DFT results

Crystal	Space group	System	Theory	Result
orthorhombic Sn2Pd3Sb	#63	Mössbauer signal from 119Sn nuclei	r2SCAN	Sn IS vs. CaSnO3 or SnO2 1.98 mm/s; Sn quadrupole splitting -0.42 mm/s; Vzz at the Sn nucleus 4.81 ×10²¹ V/m²; EFG asymmetry parameter η at the Sn site 0.54
triclinic Sn2PbSrCl8	#2	Mössbauer signal from 119Sn nuclei	r2SCAN+rVV10	Sn IS vs. CaSnO3 or SnO2 4.02 mm/s; Sn quadrupole splitting 0.73 mm/s; Vzz at the Sn nucleus -8.58 ×10²¹ V/m²; EFG asymmetry parameter η at the Sn site 0.34
trigonal SnIn6Ca2	#164	Mössbauer signal from 119Sn nuclei	r2SCAN	Sn IS vs. CaSnO3 or SnO2 2.24 mm/s; Sn quadrupole splitting 0.49 mm/s; Vzz at the Sn nucleus -5.93 ×10²¹ V/m²; EFG asymmetry parameter η at the Sn site 0.00
rhombohedral SnInRh3S2	#166	Mössbauer signal from 119Sn nuclei	r2SCAN	Sn IS vs. CaSnO3 or SnO2 2.18 mm/s; Sn quadrupole splitting -2.90 mm/s; Vzz at the Sn nucleus 35.0 ×10²¹ V/m²; EFG asymmetry parameter η at the Sn site 0.00
tetragonal Sn2Cu6Ba	#123	Mössbauer signal from 119Sn nuclei	r2SCAN	Sn IS vs. CaSnO3 or SnO2 1.94 mm/s; Sn quadrupole splitting -0.93 mm/s; Vzz at the Sn nucleus 11.2 ×10²¹ V/m²; EFG asymmetry parameter η at the Sn site 0.00
orthorhombic SnCuPd14	#38	Mössbauer signal from 119Sn nuclei	r2SCAN	Sn IS vs. CaSnO3 or SnO2 1.46 mm/s; Sn quadrupole splitting -0.35 mm/s; Vzz at the Sn nucleus 3.82 ×10²¹ V/m²; EFG asymmetry parameter η at the Sn site 0.83
cubic SnGa3	#225	Mössbauer signal from 119Sn nuclei	r2SCAN	Sn IS vs. CaSnO3 or SnO2 2.65 mm/s; Sn quadrupole splitting 0.00 mm/s
rhombohedral SnZn3Sc4	#166	Mössbauer signal from 119Sn nuclei	r2SCAN	Sn IS vs. CaSnO3 or SnO2 1.79 mm/s; Sn quadrupole splitting -0.10 mm/s; Vzz at the Sn nucleus 1.16 ×10²¹ V/m²; EFG asymmetry parameter η at the Sn site 0.00
monoclinic SnRu2La4	#9	Mössbauer signal from 119Sn nuclei	r2SCAN	Sn IS vs. CaSnO3 or SnO2 1.88 mm/s; Sn quadrupole splitting 1.15 mm/s; Vzz at the Sn nucleus -12.3 ×10²¹ V/m²; EFG asymmetry parameter η at the Sn site 0.90
monoclinic Sn2FeLa8	#12	Mössbauer signal from 119Sn nuclei	r2SCAN	Sn IS vs. CaSnO3 or SnO2 1.81 mm/s; Sn quadrupole splitting 0.39 mm/s; Vzz at the Sn nucleus -4.23 ×10²¹ V/m²; EFG asymmetry parameter η at the Sn site 0.85
monoclinic SnUNa2Te4	#10	Mössbauer signal from 119Sn nuclei	r2SCAN+rVV10	Sn IS vs. CaSnO3 or SnO2 3.67 mm/s; Sn quadrupole splitting -0.19 mm/s; Vzz at the Sn nucleus 2.25 ×10²¹ V/m²; EFG asymmetry parameter η at the Sn site 0.33
trigonal SnB2O3F2	#157	Mössbauer signal from 119Sn nuclei	r2SCAN	Sn IS vs. CaSnO3 or SnO2 4.06 mm/s; Sn quadrupole splitting 1.44 mm/s; Vzz at the Sn nucleus -17.4 ×10²¹ V/m²; EFG asymmetry parameter η at the Sn site 0.00
monoclinic SnPt6Sr2Si	#12	Mössbauer signal from 119Sn nuclei	r2SCAN	Sn IS vs. CaSnO3 or SnO2 1.50 mm/s; Sn quadrupole splitting 1.43 mm/s; Vzz at the Sn nucleus -17.1 ×10²¹ V/m²; EFG asymmetry parameter η at the Sn site 0.14
monoclinic SnGa6Zn2	#12	Mössbauer signal from 119Sn nuclei	r2SCAN	Sn IS vs. CaSnO3 or SnO2 2.71 mm/s; Sn quadrupole splitting -0.75 mm/s; Vzz at the Sn nucleus 8.93 ×10²¹ V/m²; EFG asymmetry parameter η at the Sn site 0.22
Ag2In8Sn	P-1	119Sn Mössbauer spectrum	r2SCAN	Sn IS vs. CaSnO3 or SnO2 2.59 mm/s; Sn quadrupole splitting 0.72 mm/s; Vzz at the Sn nucleus -8.48 ×10²¹ V/m²; EFG asymmetry parameter η at the Sn site 0.33
Sc4SnC2S	P-6m2	119Sn Mössbauer spectrum	r2SCAN	Sn IS vs. CaSnO3 or SnO2 2.24 mm/s; Sn quadrupole splitting 3.16 mm/s; Vzz at the Sn nucleus -38.2 ×10²¹ V/m²; EFG asymmetry parameter η at the Sn site 0.00